First-principles data

Formula & Space group & Functional & Result \\
\hline
Mg$_2$CaI$_6$ & C2/m & r²SCAN shifted to the HSE06 gap + SOC & E$_{onset}$ (direct absorption, α = 1/μm) 4.27 eV; calculated E$_{onset}$ − E$_g$ 0.12 eV; E$_{onset}$ (direct absorption, α = 10/μm) 5.00 eV; direct absorption coefficient at 589 nm 0.00 per μm; photovoltaic efficiency limit of a 0.5 μm film from direct optical transitions 0.0 % \\
Zn$_3$LaAs$_3$ & R-3 & r²SCAN shifted to the HSE06 gap & real part of the refractive index at 589 nm with the electric field perpendicular to c 4.44; real part of the refractive index for E ∥ c at 589 nm 5.02 \\
MoGa$_2$MnO$_8$ & Cmmm & r²SCAN+U & per-atom electron population of the occupied Mn(3d) states 4.8; normalized first moment of the occupied Mn 3d projected density of states about the VBM -4.22 eV; per-atom electron population of the occupied Ga(4s) states 0.5; normalized first moment of the occupied Ga 4s projected density of states about the VBM -6.13 eV; per-atom electron population of the occupied Ga(4p) states 0.7; normalized first moment of the occupied Ga 4p projected density of states about the VBM -4.18 eV \\
InAgRuLa$_2$ & P2$_1$/m & DFT-r2SCAN & density of states at the Fermi energy 0.59 per eV per atom \\
PuCa$_3$O$_6$ & R-3 & r²SCAN+U & saturation magnetization 0.16 T \\
C$_{13}$H$_9$NO$_3$ & P-1 & r²SCAN+rVV10 & energy above the convex hull 307 meV/atom; E$_{coh}$ per atom 5.30 eV/atom; density 1.51 g/cm^3 \\
C7H7NO & P21/c & r²SCAN+rVV10 & enthalpy of formation -0.14 eV/atom \\
C$_{20}$H$_{14}$Cl$_6$Hg$_3$N$_4$ & P-1 & r²SCAN+rVV10 & conduction-band effective mass at 10° from the normal to the (001) plane 0.47 mₑ; electron effective mass in a direction tilted 4 degrees from the a axis 5.2 mₑ \\